* orthorhombic YbMgGe (Pnma, No. 62), (100) slab, slab thickness = 10.8 Å: r²SCAN (remark: 4f levels left out) ionization energy 2.03 eV
* hexagonal Sc4C2SSe (P-6m2, No. 187), (11-20) slab, slab thickness = 8.6 Å: r²SCAN ionization energy 4.36 eV
* orthorhombic BiSbSe3 (Pmn2_1, No. 31), freestanding sheet, 2-layer: rVV10 ionization energy 5.36 eV
* C40 chromium disilicide (P6_222, No. 180), (0001) slab, slab thickness = 12.6 Å: HSE ionization energy 4.23 eV
* CuC3NH4I, neutral N-on-C antisite defect (NC) (next to 1 H) in a sheet, 40-atom supercell: GGA-PBEsol (remark: doubtful) ionization energy 3.97 eV
* InGa2As2Sb (Cm), (010) surface, 4.2 Å film: optPBE-vdW ionization energy 5.18 eV
* monoclinic CdC4N2H4Cl2 (C2/m, No. 12), (100) slab, slab thickness = 17.3 Å: HISS ionization energy 7.79 eV
* In5GaP6 (C2), (100) surface, 18.5 Å film: r²SCAN ionization energy 5.36 eV
* cubic RbKNaSb (F-43m, No. 216), (110) slab, slab thickness = 11.5 Å: MS2 ionization energy 2.61 eV
* monoclinic Cu2ZnSiO4 (C2/m, No. 12), (010) slab, slab thickness = 4.2 Å: HSE ionization energy 5.56 eV
* monoclinic barium pyrovanadate (C2/m, No. 12), (110) slab, slab thickness = 18.5 Å: GGA-PBEsol ionization energy 5.73 eV
* Mg3ZnO4 (Cm), (010) surface, 6.6 Å film: GGA-PBEsol ionization energy 5.59 eV